{"formula": "CsK2AsO4", "sg": "I-42m", "case": "at 2.5 GPa", "xc": "DFT-PBEsol", "static relative permittivity": 9.9}
{"formula": "Ca2LaNbO6", "sg": "R3", "case": "+2% biaxial strain in the (0001) plane, other dimensions held", "xc": "DFT (r2SCAN)", "static relative permittivity": 24.3, "observed": "unstrained Ca2LaNbO6 (P21/c): static permittivity 20.6 (ceramic, at 9.4 GHz)"}
{"formula": "ZnAl2Se3Te", "sg": "P1", "xc": "DFT (r2SCAN)", "static relative permittivity": 8.7}
{"formula": "Ba2LaTaO6", "sg": "C2/m", "xc": "r2SCAN+D3(BJ)", "static relative permittivity": 36.2, "observed": "Ba(La0.5Ta0.5)O3 (alloy): static permittivity 37 (ceramic, microwave frequency)"}
{"formula": "Mg2HgZn2Se5", "sg": "I-4m2", "case": "at 1.5 GPa", "xc": "DFT-PBEsol", "remark": "doubtful", "static relative permittivity": 10.9}
{"formula": "BaHfP2O8", "sg": "P-3m1", "xc": "DFT (r2SCAN)", "static relative permittivity": 12.2}
{"formula": "AgScGeS4", "sg": "I-4", "xc": "DFT-PBEsol", "static relative permittivity": 9.5}
{"formula": "LiTaOsGe", "sg": "F-43m", "xc": "DFT-PBEsol", "static relative permittivity": 36.6}
{"formula": "BiSb3Nb4O16", "sg": "P1", "xc": "DFT (r2SCAN)", "static relative permittivity": 29.0}
{"formula": "La4Si3GeO14", "sg": "Pm", "case": "on the lattice of Y4Si3GeO14", "xc": "DFT (r2SCAN)", "static relative permittivity": 12.6}
{"formula": "Ca2MgSbAs", "sg": "Cmc21", "xc": "DFT-PBEsol", "remark": "doubtful", "static relative permittivity": 20.1}
{"formula": "Ca4As2ClI", "sg": "R-3m", "xc": "DFT (r2SCAN)", "static relative permittivity": 13.3}
{"formula": "FrTlBr2", "sg": "R-3m", "xc": "DFT-PBEsol", "static relative permittivity": 11.5}
{"formula": "Mg5S4Te", "sg": "I-4m2", "case": "+1% isotropic strain within the (001) plane", "xc": "r2SCAN+D3(BJ)-ATM", "static relative permittivity": 6.6}
{"formula": "SrIn2Se4", "sg": "I422", "xc": "DFT-PBEsol", "static relative permittivity": 13.8}
{"formula": "KNaZn2Sb2", "sg": "P-3m1", "xc": "DFT-PBEsol", "remark": "doubtful", "static relative permittivity": 19.8}
{"formula": "RbKAu2SeS", "sg": "Amm2", "xc": "DFT (r2SCAN)", "static relative permittivity": 8.6}
{"formula": "Cd2Zn3S4Se", "sg": "Imm2", "xc": "DFT-PBEsol", "remark": "doubtful", "static relative permittivity": 9.8}
{"formula": "LiInF4", "sg": "Cmmm", "xc": "DFT-PBEsol", "static relative permittivity": 8.1}
{"formula": "K2ZnSiTe4", "sg": "I-42m", "xc": "DFT-PBEsol", "remark": "doubtful", "static relative permittivity": 11.0}
{"formula": "KLi2VO4", "sg": "I-42m", "xc": "DFT-PBEsol", "static relative permittivity": 8.4}
{"formula": "InGaSb2O8", "sg": "P-1", "xc": "DFT-PBEsol", "remark": "doubtful", "static relative permittivity": 13.7}
{"formula": "CsKRbIrH6", "sg": "F-43m", "xc": "DFT-PBEsol", "static relative permittivity": 9.4}
{"formula": "LiSc2TaO6", "sg": "P2_1/c", "xc": "DFT (r2SCAN)", "static relative permittivity": 70.2}
{"formula": "CaMg5P4", "sg": "P-3m1", "xc": "SG4", "static relative permittivity": 17.3}
{"formula": "RbLiCdO2", "sg": "C2/m", "case": "+3% isotropic strain within the (001) plane", "xc": "DFT (r2SCAN)", "static relative permittivity": 9.3}
{"formula": "LiNbO3-type zinc metatitanate", "sg": "R3c", "case": "-0.8% axial strain in the [1-100] direction", "xc": "DFT-PBEsol", "static relative permittivity": 36.6, "observed": "unstrained ZnTiO3 (R-3): static permittivity 20 (at 1 MHz)"}
{"formula": "SrCdH2O2F2", "sg": "Pm", "case": "with the lattice vectors of CaCdH2O2F2", "xc": "DFT (r2SCAN)", "static relative permittivity": 7.9}
{"formula": "CdAl2SeTe3", "sg": "P1", "case": "+3% axial strain in the [010] direction", "xc": "DFT-PBEsol", "static relative permittivity": 10.6}
{"formula": "strontium scandate", "sg": "Fd-3m", "xc": "DFT (r2SCAN)", "static relative permittivity": 19.4}
{"formula": "Al2GeS", "sg": "I-42d", "xc": "SG4", "static relative permittivity": 14.1}
{"formula": "InSbO4", "sg": "P21/c", "xc": "DFT-PBEsol", "remark": "doubtful", "static relative permittivity": 13.2}